Simulation summary

crystal	symmetry	system	method	result
HCoO2	#166	(10-10) surface plane, d_slab = 6.6 Å	PBEsol	surface formation energy 2.31 J/m²
C15 TaCr2	-	Cd-for-Cr substitution (CdCr), 1 in every 16 substituted	PBEsol	ΔE_sub 2.08 eV